Simulation summary

According to LAK + Boltzmann transport, a (110)-oriented FCC copper surface with roughness from 0.5 ML of random on-lattice Cu adatoms (mean of 2 samples, 108 Å² surface cell) (remark: the same calculation in r2SCAN missed its lab check) has a diffuseness 1 - p of electron scattering (share of drift momentum lost, 0 if specular) of 0.334, an added resistivity times thickness per surface of a thick film (averaged over current directions) of 4.41 μΩ cm nm, an added resistivity times thickness per surface of a thick film (current along [1-10]) of 4.25 μΩ cm nm and an added resistivity times thickness per surface of a thick film (current along [001]) of 4.57 μΩ cm nm.

According to PBEsol + Boltzmann transport, fcc Rh(111) with one adsorbed H atom per cell (100 Å² surface cell) (remark: the same calculation in r2SCAN missed its lab check) has a diffuseness 1 - p of electron scattering (share of drift momentum lost, 0 if specular) of 0.642, an added resistivity times thickness per surface of a thick film of 3.35 μΩ cm nm, a diffuse-scattering cross-section per defect of 1.9 Å² and a rise in resistivity times thickness over the clean surface's, scaled to one defect per nm² of 0.10 μΩ cm nm.

At the r2SCAN + Boltzmann transport level, fcc Ir(111) roughened by a compact island of about half a monolayer of its own atoms (102 Å² surface cell) (remark: this method missed its lab check) shows a diffuseness 1 - p of electron scattering (share of drift momentum lost, 0 if specular) of 0.825 and an added resistivity times thickness per surface of a thick film of 4.83 μΩ cm nm.

At the r2SCAN + Boltzmann transport level, hcp Ru(10-10) with one adsorbed Si atom per cell (cut with its top layer 0.78 Å above the next, 92 Å² surface cell) (remark: this method missed its lab check) shows a diffuseness 1 - p of electron scattering (share of drift momentum lost, 0 if specular) of 0.686, an added resistivity times thickness per surface of a thick film (averaged over current directions) of 4.64 μΩ cm nm, an added resistivity times thickness per surface of a thick film (current along [1-210]) of 5.82 μΩ cm nm, an added resistivity times thickness per surface of a thick film (current along [0001]) of 3.45 μΩ cm nm, a diffuse-scattering cross-section per defect of 21.4 Å² and a rise in resistivity times thickness over the clean surface's, scaled to one defect per nm² of 1.45 μΩ cm nm.

According to r2SCAN + Boltzmann transport, bcc Mo(110) surface with one S adatom per surface cell (112 Å² surface cell) (remark: this method missed its lab check) has a diffuseness 1 - p of electron scattering (share of drift momentum lost, 0 if specular) of 0.285, an added resistivity times thickness per surface of a thick film (averaged over current directions) of 3.01 μΩ cm nm, an added resistivity times thickness per surface of a thick film (current along [001]) of 3.53 μΩ cm nm, an added resistivity times thickness per surface of a thick film (current along [1-10]) of 2.48 μΩ cm nm, a diffuse-scattering cross-section per defect of 20.1 Å² and a rise in resistivity times thickness over the clean surface's, scaled to one defect per nm² of 2.12 μΩ cm nm.

According to LAK + Boltzmann transport, fcc Al(111) capped with a thin melt-quenched Ru layer (layer of 29 atoms per nm², mean of 2 samples, 111 Å² surface cell) (remark: the same calculation in r2SCAN missed its lab check; a learned potential made the layer; so thin a layer can crystallize, which makes the result depend on the cell) has a diffuseness 1 - p of electron scattering (share of drift momentum lost, 0 if specular) of 0.912 and an added resistivity times thickness per surface of a thick film of 8.82 μΩ cm nm.

At the r2SCAN + Boltzmann transport level, Al-terminated θ-CuAl2(110) roughened by a compact island of about half a monolayer of its own atoms (cut with its top layer 1.35 Å above the next (Al) layer, termination variant 1, 163 Å² surface cell) (remark: this method missed its lab check on pure metals) shows a diffuseness 1 - p of electron scattering (share of drift momentum lost, 0 if specular) of 0.856, an added resistivity times thickness per surface of a thick film (averaged over current directions) of 11.21 μΩ cm nm, an added resistivity times thickness per surface of a thick film (current along [001]) of 11.05 μΩ cm nm and an added resistivity times thickness per surface of a thick film (current along [1-10]) of 11.35 μΩ cm nm.

At the r2SCAN + Boltzmann transport level, Al-terminated CsCl-type NiAl(100) roughened by 0.25 monolayer of its own atoms on random lattice sites (mean of 2 samples, 131 Å² surface cell) (remark: this method missed its lab check on pure metals) shows a diffuseness 1 - p of electron scattering (share of drift momentum lost, 0 if specular) of 0.759 and an added resistivity times thickness per surface of a thick film of 8.64 μΩ cm nm.

At the r2SCAN + Boltzmann transport level, bcc W(110) with an ordered adlayer of one H atom per primitive surface cell (primitive surface cell) (remark: this method missed its lab check; the layer's order was imposed; the layer has no moiré or disorder to scatter from) shows a diffuseness 1 - p of electron scattering (share of drift momentum lost, 0 if specular) of 0.053, an added resistivity times thickness per surface of a thick film (averaged over current directions) of 0.77 μΩ cm nm, an added resistivity times thickness per surface of a thick film (current along [001]) of 0.50 μΩ cm nm and an added resistivity times thickness per surface of a thick film (current along [1-10]) of 1.04 μΩ cm nm.